- CaZn2P2 [P-3m1]: DFT-HSE06 computed smallest direct gap 1.94 eV
- orthorhombic GaLa3O6 [Cmc21]: DFT-r2SCAN shear elastic modulus 47 GPa, E 125 GPa
- monoclinic CoSr2Ge2O7 [C2/c]: PBEsol+DMFT at 600 K magnetic-ion share of the DOS at whichever edge of that gap has the smaller share 1 %
- hexagonal lithium barium phosphate (LiBaPO4) [P63]: DFT-HSE06 computed smallest direct gap 6.63 eV
- (11-20)-oriented rhombohedral TiNi4GeO8 surface [R3m]: DFT-r2SCAN surface energy 1.21 J/m2
- Mg2Ge2AsP3 [C2]: AFQMC on cohesion (with the RPA's size correction) auxiliary-field QMC cohesive energy E_coh 3.47 eV per atom, fraction of the cohesive energy due to electron correlation 46.9 %
- HfMn3 [P3m1]: DFT-r2SCAN magnetization M 0.00 μB per atom
- orthorhombic ScYSrTe4 [Pnma]: r²SCAN+rVV10 atomic volume 32.4 Å³/atom
- Ba(SCN)2 [C2/c]: diffusion Monte Carlo on cohesion (with LDA's fixed nodes, against r²SCAN) change in cohesive energy on going from DFT to diffusion QMC -0.06 eV per atom
- monoclinic Lu6Ge4O17 [P2/c]: DFT-r2SCAN formation enthalpy -3.01 eV per atom
- tetragonal Mn4ZrCaSi4 [P4/mmm]: DFT-r2SCAN highest magnetic moment on any atom 2.39 μB, saturation magnetization 0.00 T, magnitude of the spin polarization at the Fermi level 0.00 %, lowest energy among non-FM spin configurations, referenced to FM -20 meV per magnetic atom
- orthorhombic Ca2O2F2 [Cmce]: DFT-HSE06 computed bandgap energy 5.41 eV
- tetragonal Ga5Pu [I4/mmm]: DFT-r2SCAN formation enthalpy -0.33 eV per atom
- cubic perovskite CsCaCl3 [Pm-3m]: r²SCAN+rVV10 formation enthalpy -2.69 eV per atom
- tetragonal CrCuSr2O3S [P4/nmm]: HSEsol computed smallest direct gap 2.96 eV, mass per unit volume 5.44 g cm⁻³, decomposition energy (negative if stable) -1 meV/atom
- cubic Mn3Ta [Fm-3m]: DFT-r2SCAN formation enthalpy 0.07 eV per atom
- Sr4V3O10 [I4/mmm], double counting: fixed, bands: r2scan, kelvin: 600: r²SCAN+DMFT at 600 K with a fixed double counting relative DMFT spectral weight of the magnetic ions at the poorer gap edge (taken as 0 for no gap or a gap set by a wide band) 0.00 %
- cubic Sr3AsN [Pm-3m]: AFQMC on cohesion (against r²SCAN) change in cohesive energy on going from DFT to auxiliary-field QMC -0.13 eV per atom
- tetragonal tribarium silicate (Ba3SiO5) [I4/mcm]: DFT-HSE06 computed smallest direct gap 5.04 eV
- K3Ca2SbO6 [C2/m]: DFT-HSE06 computed smallest direct gap 4.71 eV
- monoclinic CdCuAgSiS4 [Pc]: HSE06+D3 HSE06 bulk modulus 75 GPa, shear modulus (HSE06) 22 GPa, HSE06 Young's modulus 61 GPa, average sound velocity 2.494 km/s, G_min 18.4 GPa
- olivine-type SnMg2Se4: r²SCAN+rVV10 compression modulus 48 GPa
- tetragonal AlHg2AgS4 [I-42m]: DFT-HSE06 computed bandgap energy 1.57 eV
- Mn3Ga2Al [Cmmm]: PBEsol+DMFT at 600 K with a fixed double counting relative DMFT spectral weight of the magnetic ions at the poorer gap edge (taken as 0 for no gap or a gap set by a wide band) 0.00 %, average long-lived magnetic moment of the Mn atoms from DMFT 2.81 μB
- rocksalt scandium antimonide [Fm-3m]: DFT-r2SCAN magnetization M 0.00 μB per atom
- HfSe5 [Cmcm]: vdW-DF3-opt2 ionisation energy of a free-standing layer 5.20 eV, vacuum potential step across an isolated monolayer 0.00 eV, computed band gap increase from bulk to freestanding monolayer 0.00 eV, net magnetic moment per unit area of a freestanding monolayer 0 μB per nm², energy of exfoliation 18.1 meV Å⁻²
- hexagonal Al5Ba3 [P63/mmc]: DFT-r2SCAN formation enthalpy -0.29 eV per atom
- CuAl2-type Ta2Ni [I4/mcm]: the RPA on the bulk modulus (on r²SCAN's orbitals) bulk modulus K calculated within the RPA 223 GPa
- orthorhombic NaC2H3N4·2H2O [Pnma]: r²SCAN+rVV10, harmonic softest optical mode frequency at the Γ point (r2SCAN, negative for an unstable mode) -99 cm^-1, highest q = 0 phonon frequency from the analytic part of the r2SCAN dynamical matrix 3578 cm^-1, lowest r2SCAN phonon frequency at zone-boundary points q = G/2 (negative if imaginary) -99 cm^-1, most negative vibrational frequency with the r2SCAN meta-GGA (0 if all frequencies are real) -99 cm^-1, highest lattice vibrational frequency from the r2SCAN meta-GGA 3593 cm^-1
- Y10NiAl3 [P63/mmc], (11-20) surface: DFT-r2SCAN E_vac − E_F 3.54 eV
- antifluorite sodium selenide: diffusion Monte Carlo on cohesion (with LDA's fixed nodes) atomisation energy per atom calculated with diffusion QMC 2.87 eV per atom; vs experimental value: cohesive energy 2.72 eV per atom (heats of formation)
- tetragonal AlSc2Y [P4/mmm]: DFT-r2SCAN atomic volume 23.7 Å³/atom